r2SCAN run on C8Sc3Zr6 [P-3m1, no. 164] finished: shear modulus = 86 GPa, Young's modulus = 217 GPa
r2SCAN run on ordered Mg0.9375Zn0.0625S [Im-3m, no. 229] finished: shear modulus = 57 GPa, Young's modulus = 138 GPa
r2SCAN run on Er3Si4Zn4 [Fmm2, no. 42] finished: shear modulus = 38 GPa, Young's modulus = 101 GPa
r2SCAN run on CaNaO4Sb [Pnma, no. 62] finished: shear modulus = 62 GPa, Young's modulus = 155 GPa